{"compound": "the reaction CNH2* → NH2* + C* on Ru(0001)", "method": "non-spin-polarized r2SCAN+rVV10//rev-vdW-DF2", "remark": "the same calculation in rev-vdW-DF2 missed its lab check; these minima needn't be the lowest", "forward barrier from the local minimum just before the transition state [eV]": 1.429, "reverse barrier from the local minimum just after the transition state [eV]": 1.537}
{"compound": "loss of one H atom from adsorbed CH₃CHCHC to the Ir(211) surface, leaving CH₂CHCHC* and H*", "method": "non-spin-polarized r2SCAN+rVV10//rev-vdW-DF2", "remark": "the same calculation in rev-vdW-DF2 missed its lab check; these minima needn't be the lowest", "forward barrier from the local minimum just before the transition state [eV]": 0.435, "reverse barrier from the local minimum just after the transition state [eV]": 0.874}
{"compound": "the reaction MoO(NH3)* → MoO(NH2)* + H* on β-Mo2N(001)", "method": "non-spin-polarized r2SCAN+rVV10//rev-vdW-DF2", "remark": "the same calculation in rev-vdW-DF2 missed its lab check; these minima needn't be the lowest", "forward barrier from the local minimum just before the transition state [eV]": 0.312, "reverse barrier from the local minimum just after the transition state [eV]": 1.709}
{"compound": "reaction CH3NH* → CH2NH* + H* on θ-CuAl2(001)", "method": "non-spin-polarized r2SCAN+rVV10//rev-vdW-DF2 in VASP", "remark": "the same calculation in rev-vdW-DF2 missed its lab check; these minima needn't be the lowest", "forward barrier from the local minimum just before the transition state [eV]": 0.780, "reverse barrier from the local minimum just after the transition state [eV]": 0.009}